First-principles data

monoclinic Mn2VO5 in #15 was studied in r²SCAN+U, where its density equals 4.79 g/cm³ and its states at Fermi level equals 0.128 per eV per atom.
Within r²SCAN, tetragonal Al3BP4O16 in #82 is found to have a density of 2.38 g/cm³, an energy above competing phases of 15 meV/atom and a cohesive energy of 5.91 eV/atom.
Experiment gives Co2P (Pnma) a density of 7.55 g/cm³ (theoretical density). orthorhombic Co2P in #38 was studied in r²SCAN+rVV10, where its density equals 7.81 g/cm³, its energy above competing phases equals 57 meV/atom, its cohesive energy equals 4.92 eV/atom and its states at Fermi level equals 0.55 per eV per atom.
As measured, CrO3 (Ama2) has a density of 2.8 g/cm³. Within r²SCAN+U, orthorhombic CrO3 in #40 (ISPIN = 1) is found to have a density of 2.82 g/cm³.
cubic Ba3ZnS4 in #217 was studied in r²SCAN, where its density equals 4.71 g/cm³, its energy above competing phases equals 167 meV/atom and its cohesive energy equals 4.34 eV/atom.
orthorhombic LiYB4 in #65 was studied in PBE, where its density equals 3.79 g/cm³, its energy above competing phases equals 93 meV/atom, its cohesive energy equals 5.54 eV/atom and its states at Fermi level equals 0.31 per eV per atom.
Within r²SCAN, orthorhombic BaAgPdRuO5 in #47 is found to have a density of 7.26 g/cm³, a cohesive energy of 4.44 eV/atom and a states at Fermi level of 0.252 per eV per atom.
tetragonal PrFe2Si2 in #139 was studied in PBE, where its density equals 6.41 g/cm³, its energy above competing phases equals -57 meV/atom and its states at Fermi level equals 0.69 per eV per atom.
Within r²SCAN+D4, rhombohedral (H3O)Cl3 in #160 is found to have a density of 1.34 g/cm³ and an energy above competing phases of 37 meV/atom.
Within r²SCAN, orthorhombic Re2NiOs in #40 is found to have a density of 19.23 g/cm³, a cohesive energy of 7.03 eV/atom and a states at Fermi level of 0.50 per eV per atom.
Within PBE, Cs3GaF6 in Fm-3m is found to have a density of 4.42 g/cm³ and a cohesive energy of 3.94 eV/atom.
Within r²SCAN, MgInGaTe4 in I-4 is found to have a density of 5.00 g/cm³, an energy above competing phases of 10 meV/atom and a cohesive energy of 2.90 eV/atom.